Calculated properties

hybrid DFT (HSE06) predicts that LaGa6Al (P4/mmm) has a lowest optical phonon at the zone centre (negative if imaginary) of 32.00 cm⁻¹.

DFT (r2SCAN) predicts that Sc4Au3Cd (R-3m) (at 3 gigapascals) has a lowest optical phonon at the zone centre (negative if imaginary) of 27.08 cm⁻¹.

DFT (PBEsol) predicts that Pd3FeCu2 (P4/mmm) has a lowest optical phonon at the zone centre (negative if imaginary) of 109.5 cm⁻¹.

DFT (PBEsol) gives Ir6SiGe (I-42m) (uniaxially strained by +1.5% along [001]) a lowest optical phonon at the zone centre (negative if imaginary) of 66.29 cm⁻¹.

DFT (r2SCAN) gives Sc4Ga3N7 (Immm) (remark: doubtful: two programs disagree under PBEsol) a lowest optical phonon at the zone centre (negative if imaginary) of -81.59 cm⁻¹.

DFT (PBEsol) gives Sr2GaAuN (P4/mmm) a lowest optical phonon at the zone centre (negative if imaginary) of -28.24 cm⁻¹.

PET-OMat-S (machine-learned potential) predicts that Rh3AuAl4 (P4/mmm) has a lowest optical phonon at the zone centre (negative if imaginary) of 29.47 cm⁻¹.

PET-OMat-S (machine-learned potential) gives Zn2SnGeAs4 (I-4) a lowest optical phonon at the zone centre (negative if imaginary) of 62.73 cm⁻¹, a mean lattice thermal conductivity at 300 K of 11.34 W/(m K), a lattice thermal conductivity across the c axis at 300 K of 11.34 W/(m K), a lattice thermal conductivity along the c axis at 300 K of 11.32 W/(m K) and a mean lattice thermal conductivity at 300 K with a single isotope of each element of 11.59 W/(m K).